tetragonal Pd$_4$Se [P$\bar{4}$2$_1$c, #114], (001)-plane biaxial strain: -1% | PET-OMat-S (machine-learned potential) | strain energy E$_s$ 1.370 meV atom⁻¹ | average in-plane normal stress (+ tensile, − compressive) -1.338 GPa
CaTiF5 [C2/c] | evGW@r²SCAN | calculated energy band gap 7.3 eV
rhombohedral CuAgF$_6$ [R$\bar{3}$, #148] | r²SCAN+SOC | max. atomic spin moment m$_s$ 0.021 Bohr magnetons
In2AlBAs4 [Amm2], +2.25% biaxial strain in the (001) plane, other dimensions held | r²SCAN+rVV10 | strain energy E$_s$ 11.12 meV atom⁻¹ | average in-plane normal stress (+ tensile, − compressive) 3.311 GPa
CoN [F-43m] | r²SCAN (remark: without LO-TO splitting) | ω$_{max}$(Γ) 643 cm-1
orthorhombic Al$_2$Ga$_3$P$_3$As$_2$ [Imm2, #44] | MS2 | calculated energy band gap 1.7 eV
TlSiS3 [P-31m], +1.5% biaxial strain in the (0001) plane | r²SCAN+D3(BJ) | lattice strain Δd/d$_0$ of the (0001) planes -0.754 %
rhombohedral AlPtSr$_2$ [R3m, #160], -2% axial strain in the [11$\bar{2}$0] direction | MACE-MPA-0 (machine-learned potential) | V/N 34 Å^3/atom
tetragonal RhMoZrHf [P4mm, #99], under an applied pressure of 9 GPa | mBEEF | mean density of states in a window of roughly ±0.2 eV centred on E$_F$ 0.792 states/eV per atom | ⟨v$_F$⟩ 3.477 10⁵ m/s
RbHgBiBrCl5 [P1] | GGA-PBEsol | modulus of rigidity (Hill average) 4.06 GPa | VRH Young's modulus 10.87 GPa | ω$_{max}$(Γ) of the simulation cell 239.4 cm-1 | enthalpy of mixing ΔH$_{mix}$ from the P312 end members RbHgBiBr$_6$ and RbHgBiCl$_6$ -1.171 meV atom⁻¹ | ν$_H$ 0.340 | longitudinal wave velocity of the polycrystalline aggregate 2.031 km s⁻¹
tetragonal HgNa$_2$O$_2$ [I4/mmm, #139] | PBEsol+D3 | calculated lowest direct band-gap energy E$_{dir}$ 1.728 eV
triclinic AsOF [P$\bar{1}$, #2], under an applied pressure of 2 GPa | PBEsol+D3 | V/N 13 Å^3/atom
LuAu2AgGa2 [P-3m1] | MACE-MPA-0 (machine-learned potential) | V/N 19 Å^3/atom
hexagonal plutonium trichloride [P6$_3$/m, #176], (0001)-plane biaxial strain: +1.5% | SOGGA | net magnetization 1.2 Bohr magnetons per atom
Sr2In2O5 [I-42m], on the lattice of Ba2In2O5 | r²SCAN | softest optical mode frequency at q = 0 (negative if unstable) 35.71 cm-1 | orientationally averaged electronic relative permittivity ε$_r$,∞ 3.969 | static refractive index n(0) averaged over directions 1.992 | optical anisotropy Δn (n$_e$ − n$_o$) -0.021
ScMgPd6 [P4/mmm] | r²SCAN | V/N 15 Å^3/atom